First-principles data

- calcium titanium trioxide (space group R-3), neutral point defect V_O, 40-site supercell, all Δμ = 0 relative to the elemental phases: MACE-MPA-0 (machine-learned potential) formation energy E_f 5.39 eV
- ZnIn2S4 (space group P-42m): DFT-PBEsol C33 57.84 GPa, C44 33.22 GPa, highest Γ-point phonon frequency of the simulation cell 325.0 cm^-1, Poisson's ratio νH in the Hill approximation 0.275, polycrystalline longitudinal sound velocity 4.119 km s⁻¹, isotropic aggregate VS 2.296 km s⁻¹
- MgZn3S2Te2 (space group Pm), point defect As_Te (next to 2 Mg and 2 Zn), 25% As-doped: DFT-PBEsol computed largest eigenvalue gap in the neighborhood of the Fermi level 0.394 eV, computed highest occupied to lowest unoccupied eigenvalue gap 0.000 eV
- lanthanum lutetium scandium oxide (La2LuScO6) (space group P-6m2), point defect F_O (next to 3 Lu), sublattice concentration 1/24: DFT-r2SCAN (remark: doubtful: the cell, or its vacuum, may be too small for this result) computed largest eigenvalue gap in the neighborhood of the Fermi level 2.379 eV, computed highest occupied to lowest unoccupied eigenvalue gap 0.713 eV
- Mg4Rh2Ag3 intermetallic (space group P-3m1), (10-10)-oriented surface, 15.4 Å slab: DFT (LDA) E_vac − EF 3.91 eV
- Ba2Rh (space group P-3m1), neutral Rh interstitial, 36-atom cell, Rh-rich: PET-MAD-S 1.6 (machine-learned potential) (remark: doubtful: the cells may differ in a second way, such as a distortion that only some of them made, so their differences needn't come from the stated change) formation energy E_f 0.59 eV
- Sc4PdZnAl2 intermetallic (space group R-3m), neutral point defect Zn_Sc (next to 4 Al, 3 Pd and 1 Zn), 32-site supercell, all Δμ = 0 relative to the elemental phases: DFT-r2SCAN formation energy E_f 0.82 eV
- cubic perovskite strontium metasilicate, point defect Ti_Sr, sublattice concentration 1/8: DFT-PBEsol net μ_spin per cell 1.926 Bohr magnetons, max. atomic spin moment ms 1.358 Bohr magnetons
- HfTa3C2As2 (space group P3m1), neutral C vacancy (next to 3 Hf and 3 Ta), 32-atom cell, from the pure elements: DFT-HSE06 (remark: doubtful: it includes the strain energy of another functional's geometry) formation energy E_f 2.88 eV
- LiCdPSe4 (100) (space group I-4), 9.3 Å slab: DFT-r2SCAN conduction band minimum below the vacuum level 3.79 eV
- rubidium tin indium chloride (RbSnInCl6) (space group P312): optB88-vdW (remark: doubtful) hole effective mass mh* harmonically averaged over directions 6.258 m0
- IrPd3Al4 (space group R3), Pt substituting for Ir, 1 in 4: HSE03 density of states within about 0.4 eV of the Fermi energy 0.315 states/eV per atom
- Y2PdAuAl4 intermetallic (space group Amm2), neutral point defect Y_Al (5-fold site), 32-site supercell, all Δμ = 0 relative to the elemental phases: AM05 (remark: doubtful: it includes the strain energy of another functional's geometry) formation energy E_f 1.43 eV
- Ti3ZnAl2 intermetallic (space group P4/mmm): DFT (LDA) density of states within about 0.4 eV of the Fermi energy 0.939 states/eV per atom
- zirconium titanium tantalum nitride (ZrTi2TaN4) (space group P2/m), point defect Bi_Ta, sublattice concentration 1/4: DFT-PBEsol substitution energy 6.50 eV
- ZnIr2Sn2 (space group P-3m1), (10-11) surface, 12.4 Å film: DFT-r2SCAN density of states within about 0.2 eV of the Fermi energy 0.409 states/eV per atom